- a-InGaZnO (In:Ga:Zn = 1:1:2), O atom (bonded to 1 In, 1 Ga and 2 Zn; 2.39 Å from the defect) at an O vacancy holding one H (charge -1; as H on metal; the missing O was bonded to 1 In, 1 Ga and 2 Zn; nearest metals In at 1.7 Å, In at 2.1 Å, Zn at 2.2 Å, Ga at 2.7 Å and Zn at 3.2 Å): HSE06 on r2SCAN geometries (remark: such values missed their lab check; a learned potential made the glass; metals trap two of the electrons, and in HSE06 such forms are almost never as stable as charge +1; includes a lasting rearrangement of the glass) quadrupole coupling C_Q of ¹⁷O 3.33 MHz
- gallium zinc oxide (amorphous, 5 Ga per 1 Zn), O atom (bonded to 2 Ga; 3.70 Å from the defect) at an O vacancy (charge +2; the missing O was bonded to 1 Ga and 2 Zn; nearest metals Ga at 2.3 Å, Zn at 2.9 Å, Ga at 2.9 Å, Zn at 2.9 Å and Ga at 3.3 Å): LAK on r2SCAN geometries (remark: such values missed their lab check; a learned potential made the glass) quadrupole coupling C_Q of ¹⁷O 4.89 MHz
- the aqueous cleavage of the Si-O bond of SiF3-OSi(OH)3 (a cluster model of SiO2) by F⁻ with NH4⁺, 3 further explicit waters, etchant at 1 mol/L, its parts already together, associative path: ωB97M-V/C-PCM//B3LYP-D4 (remark: this method missed its lab check; the change with temperature is unreliable) log10 of the Eyring rate per bond in s⁻¹ (80 °C, 1 mol/L of preassociated etchant) 6.1
- m-HfO2, interstitial boron atom, net spin 0 μB at charge +1 and 1 μB at charge 0: HISS (remark: one charge is never the lowest (negative U); from an extrapolated curve; such barriers missed their lab check, and real ones can be far lower) classical capture barrier from the configuration-coordinate curves (electron capture at charge +1) 0.02 eV, Marcus capture barrier (electron capture at charge +1) 0.04 eV
- gas-phase dissociative electron attachment e⁻ + acnac → CH3C(O)CHC(CH3)N⁻ + CH3, parent molecule: the neutral radical of the 4-methylamino-3-penten-2-onato ligand: CCSD(T)//ωB97X-D3(BJ) (remark: not checked against measurements) thermochemical threshold energy at 0 K 0.76 eV
- sinoite (Si2N2O), oxygen–vacancy defect pair (O_N–V_N), in its lowest form at each charge: DFT-r2SCAN (remark: its two charges lie on unlike sites or axes; not checked against measurements) transition level above valence band (-1/-2) 4.93 eV, pressure coefficient of the transition level's height above the valence band (-1/-2) 26 meV/GPa, pressure coefficient of the transition level's depth below the conduction band (-1/-2) 40 meV/GPa
- Ni_Ir defect 2.3 Å beneath the Al/Ir-terminated (110) surface of IrAl: BEEF-vdW on rescaled rev-vdW-DF2 geometries (remark: the same calculation in rev-vdW-DF2 missed its lab check on pure metals) substitution energy (Ni taken from ferromagnetic solid Ni, Ir returned to solid Ir) 0.51 eV, segregation energy (from the like site 4.4 Å deep, negative if this site is favored) -0.25 eV
- isolated neutral Be–Na diatomic system, lowest electronic state found: scalar-relativistic r2SCAN highest occupied orbital energy (0.05 Å apart) -6.77 eV, highest occupied orbital energy (0.07 Å apart) -6.15 eV, highest occupied orbital energy (0.1 Å apart) -5.77 eV, highest occupied orbital energy (0.125 Å apart) -5.88 eV, highest occupied orbital energy (0.15 Å apart) -5.70 eV, highest occupied orbital energy (0.2 Å apart) -5.51 eV
- indium zinc oxide (amorphous, 1 In per 3 Zn), Zn atom (neighbours O at 1.91, 1.91 and 1.92 Å; H at 1.80 Å; nearest metal Zn at 2.84 Å; 1.8 Å from the defect) at an O vacancy holding two H (charge +1; as two H on metals; the missing O was bonded to 1 In and 3 Zn; nearest metals In at 1.9 Å, Zn at 2.1 Å, Zn at 2.2 Å, Zn at 2.4 Å and In at 3.3 Å): LAK on r2SCAN geometries (remark: a learned potential made the glass; the structure isn't a minimum in HSE06; this form is never the stable one in HSE06) net s spin on the atom (in its PAW sphere) -0.007 electrons, net p spin on the atom (in its PAW sphere) 0.010 electrons, net d spin on the atom (in its PAW sphere) 0.042 electrons
- hydroxylated α-cristobalite SiO2(101) (single silanols, 4.9 OH/nm²), band of the O-H stretch of weakly hydrogen-bonded OH bonded to Si (one mode per cell) at the reacting site before the step O-H* + Hf(NEtMe)4 → O-Hf(NEtMe)3* + HNEtMe, 1.6 nm² cell: DFT-PBEsol (remark: not checked against measurements; rough, from few k-points) infrared intensity (per cell, summed over both in-plane directions) 540 km/mol
- pristine NiAl(110), surface Ni atom (bonded to H, 6 Al and 4 Ni; 0.2 Å below the adsorbate-free surface's top heavy atom; one of 2 alike) beside reacted SiH(NMe2)3 (split into C6H18N3Si (on Al and Ni) and H (on Ni)), coverage 1.08 per nm²: PBEsol ΔSCF on r2SCAN+rVV10 geometries (remark: its lab check passed, but had no case like this; other products may be lower) core-level Ni 2p3/2 binding energy (from the Fermi level, calibrated to one measured line) 852.74 eV, core-level Ni 2p3/2 binding-energy shift (relative to the substrate's own line) -0.13 eV
- surface decomposition of NH2* to NH* + H* on the Si termination of NiSi2(111): RPBE//rev-vdW-DF2 (remark: not checked against measurements) reaction energy (each species adsorbed separately) 1.01 eV
- Cl on O's site in amorphous In-Ga-Zn oxide (In:Ga:Zn = 5:1:6), at an O site originally bonded to Ga at 1.84 Å, In at 2.06 Å, In at 2.16 Å, Fermi level at the conduction band minimum, against ½Cl2 and ½O2: DFT-r2SCAN (remark: a learned potential made the glass; not checked against measurements; one site in one model) formation energy (charge +1) 1.55 eV
- substitutional H at the O site in amorphous Al2O3 between two Ru(0001) electrodes, 1.1 Å from the electrode's outer plane at interface 1, at a site bonded to 2 Al + 1 Ru, 10.5×10¹³ per cm²: DFT-r2SCAN (remark: one site in one model; the defect moves or rebonds away from this site; not checked against measurements) formation energy at the electrode's Fermi level (against H2 molecules and O2 molecules) 3.36 eV
- α-Al2O3 in R-3c, interstitial C: DFT-HSE06 distance from the C atom to its nearest neighbour, O (charge +4) 1.29 Å, distance from the C atom to its nearest neighbour, O (charge +2) 1.46 Å, distance from the C atom to its nearest neighbour, O (charge 0) 1.30 Å, distance from the C atom to its nearest neighbour, O (charge -1) 1.37 Å, distance from the C atom to its nearest neighbour, O (charge -2) 1.51 Å
- a-InGaZnO (In:Ga:Zn = 4:1:1), O atom (neighbours Zn at 1.91 Å (which has 4 O), In at 2.17 Å (6 O), In at 2.21 Å (6 O), In at 2.23 Å (6 O); 2.35 Å from the defect) at interstitial H (charge 0; as H on metal; nearest metals Zn at 2.0 Å, In at 2.2 Å, Zn at 2.6 Å, In at 2.8 Å and In at 3.1 Å): LAK on r2SCAN geometries (remark: a learned potential made the glass; the structure isn't a minimum in HSE06; this form is never the stable one in HSE06) isotropic ¹⁷O hyperfine coupling -31.0 MHz, principal ¹⁷O hyperfine value (smallest in size) -17.9 MHz, principal ¹⁷O hyperfine value (middle in size) -18.2 MHz, principal ¹⁷O hyperfine value (largest in size) -56.7 MHz
- shorted MIM capacitor with a wurtzite AlN(0001) dielectric and Pt(111) electrodes, 16 cation planes thick, fcc Pt strained to fit the film, abrupt single-domain model: RPBE on r2SCAN+rVV10 geometries (remark: the same calculation in r2SCAN+rVV10 missed its lab check; an electrode reconstructed; includes any change in the interface's bonding) change in the electron barrier on polarization switching (pointing away from the electrode minus toward it) 0.01 eV
- InGaZnO4 (amorphous), Zn atom (bonded to 4 O; 3.89 Å from the defect) at an O vacancy holding one H (charge +1; as H on metal; the missing O was bonded to 2 In, 1 Ga and 1 Zn; nearest metals Ga at 2.0 Å, In at 2.3 Å, Zn at 2.3 Å, In at 2.4 Å and Zn at 3.3 Å): DFT-r2SCAN (remark: such values missed their lab check; a learned potential made the glass; the sign means little, as η is near 1) quadrupole coupling C_Q of ⁶⁷Zn -21.9 MHz, field-gradient asymmetry η 0.90
- HfN in Fm-3m, dissolved Al, rich limits set by the pure elements or spontaneous vacancies, ignoring other compounds: DFT-r2SCAN (remark: this method missed its lab check) equilibrium activation energy of diffusion by Hf vacancies, from its most stable site (Hf-rich) 4.94 eV, equilibrium activation energy of diffusion by N vacancies, from its most stable site (Hf-rich) 5.95 eV, equilibrium activation energy of diffusion by Hf vacancies, from its most stable site (N-rich) 4.05 eV, equilibrium activation energy of diffusion by N vacancies, from its most stable site (N-rich) 8.61 eV
- gaseous SiCl3OC(CH3)(CHC(CH3)(O)), 10 Pa in 100 Pa of N2: unimolecular rate theory on r2SCAN-D4//PBE0-D3(BJ) (remark: the same calculation in ωB97M-V missed its lab check on main-group rates; faster routes may be missing) log10 of the total one-step unimolecular decomposition rate in s⁻¹ (100 °C) -26.5, log10 of the total one-step unimolecular decomposition rate in s⁻¹ (200 °C) -17.6, log10 of the total one-step unimolecular decomposition rate in s⁻¹ (300 °C) -11.5, log10 of the total one-step unimolecular decomposition rate in s⁻¹ (400 °C) -6.9, temperature at which the total one-step unimolecular decomposition rate reaches 0.01 s⁻¹ 550 °C
- the gas-phase dissociative ionization e⁻ + MnCl3 → MnCl2 + Cl⁺ + 2 e⁻: CCSD(T)//ωB97X-D3(BJ) (remark: not checked against measurements) thermochemical threshold energy at 0 K 14.41 eV
- Mo(110) with 8.0×10¹⁴ F/cm² on its terrace, etch step *MoF3 + *F → MoF4(g) (the Mo is an adatom, and takes F from the terrace), 1.12 nm² cell: transition-state theory on RPBE//r2SCAN+rVV10 (remark: not checked against measurements; the products lie above the transition state) log10 of the rate constant of crossing the barrier in s⁻¹ (25 °C) 7.8, log10 of the rate constant of crossing the barrier in s⁻¹ (250 °C) 9.9, log10 of the rate constant of crossing the barrier in s⁻¹ (600 °C) 11.0
- third transition state in the aqueous cleavage of the Sn-O bond of Sn(OH)3-OSn(OH)3 (a cluster model of SnO2) by HO2⁻ (keeping its O-O bond), 3 further explicit waters, etchant at 1 mol/L, a path on which the metal first binds the new group; at this point: Sn-O breaks: B3LYP-D4/C-PCM Sn-O distance (bond to the leaving group) 3.368 Å, magnitude of the imaginary frequency 46 cm-1
- pristine TiN(100), reaction RuO4 → RuO3* + O* at a full inhibitor layer of 1,2,4-triazole (bound by triazole → C2H2N3* + ½ H2; 5.6 per nm²), less one molecule per cell,, 1.78 nm² cell, gas at 10 Pa: transition-state theory on rev-vdW-DF2//r2SCAN+rVV10 (remark: not checked against measurements; from a constrained structure, not a true saddle; the product can fall back, so it assumes a further step that takes 1 s; with estimated vibrations) log10 of the net rate per site in s⁻¹, ignoring competing reactions (150 °C) -5.1, log10 of the net rate per site in s⁻¹, ignoring competing reactions (250 °C) -3.9, log10 of the net rate per site in s⁻¹, ignoring competing reactions (350 °C) -3.2
- C in No. 227, substitutional rhodium, in its lowest form at each charge: DD-r2SCAN relaxation volume (charge 0) 12.1 Å³, slope of the formation energy with tensile biaxial strain in the (001) plane (charge 0) -633 meV/%, slope of the formation energy with tensile strain under uniaxial stress along [110] (charge 0, minimum over orientations) -356 meV/%, slope of the formation energy with tensile strain under uniaxial stress along [110] (charge 0, maximum over orientations) -270 meV/%
- an isolated pair of neutral He and Ar atoms, lowest electronic state found, relative to the separate atoms: scalar-relativistic PBE0 (remark: the same calculation in r2SCAN missed its lab check on noble gases' repulsion below 80 eV) interaction energy (0.6 Å apart) 77.03 eV, interaction energy (0.7 Å apart) 50.03 eV, interaction energy (0.8 Å apart) 35.52 eV, interaction energy (0.9 Å apart) 26.55 eV, interaction energy (1 Å apart) 19.66 eV, interaction energy (1.1 Å apart) 14.52 eV
- β-Si3N4, osmium incorporated on the silicon sublattice, in its lowest form at each charge: DD-r2SCAN (remark: not checked against measurements) relaxation volume (charge 0) 6.8 Å³, slope of the formation energy with tensile biaxial strain in the (001) plane (charge 0) -122 meV/%, slope of the formation energy with tensile strain under uniaxial stress along [100] (charge 0, minimum over orientations) -110 meV/%, slope of the formation energy with tensile strain under uniaxial stress along [100] (charge 0, maximum over orientations) 20 meV/%
- gaseous Ru(EtCp)Et, name: ethyl(ethylcyclopentadienyl)ruthenium: binary-encounter-Bethe (BEB) theory on Hartree-Fock orbitals with an ωB97M-V threshold (remark: not checked against measurements; Hartree-Fock's electronic state may differ from DFT's) total electron-impact ionization cross section at 50 eV 26.4 Å², total electron-impact ionization cross section at 70 eV 27.8 Å², total electron-impact ionization cross section at 100 eV 27.1 Å², total electron-impact ionization cross section at 200 eV 21.5 Å², total electron-impact ionization cross section at 500 eV 12.7 Å², total electron-impact ionization cross section at 1000 eV 7.68 Å²
- a-InGaZnO (In:Ga:Zn = 2:1:3), In atom (neighbours O at 2.08, 2.12, 2.18, 2.21, 2.27 and 2.29 Å; nearest metal Zn at 3.11 Å; 3.53 Å from the defect) at an O vacancy (charge +1; the missing O was bonded to 2 In and 2 Zn; nearest metals Zn at 2.0 Å, In at 2.1 Å, In at 2.4 Å, Zn at 2.8 Å and In at 3.4 Å): HSE06 on r2SCAN geometries (remark: not checked against measurements; a learned potential made the glass; it may ionize in a larger cell; this method's Ga and In couplings were 30 to 70% too small in two measured radicals; the isotropic part lacks core polarization; this form is never the stable one in HSE06) isotropic ¹¹⁵In hyperfine coupling 113 MHz, principal ¹¹⁵In hyperfine value (smallest in size) 112 MHz, principal ¹¹⁵In hyperfine value (middle in size) 113 MHz, principal ¹¹⁵In hyperfine value (largest in size) 114 MHz
- gaseous NbF2⁺, triplet, cation of: niobium difluoride: ωB97X-D3(BJ) Nb-F distance (center to ligand) 1.818 Å, F-Nb-F angle 146 degrees
- W_2 cluster on the clean GaAs(110) surface, lowest form found, including any reaction with the surface: HSE06+D3(BJ)//r2SCAN+rVV10 (remark: the same calculation in r2SCAN+rVV10 missed its lab check; it reacts with the surface, and a lower structure may well be missing) binding energy per atom against free atoms (positive if bound) 5.53 eV
- NiAs-type LaI, r2SCAN structure: DFT-PBEsol (remark: the structure isn't fully relaxed; without dispersion, so weakly bound layers or chains may lie too far apart) product ρλ of resistivity and mean free path (constant mean free path, along a) 24.9 ×10⁻¹⁶ Ω m², product ρλ of resistivity and mean free path (constant mean free path, along c) 64.4 ×10⁻¹⁶ Ω m², product ρλ of resistivity and mean free path (constant mean free path, from the conductivity's mean over directions) 31.3 ×10⁻¹⁶ Ω m²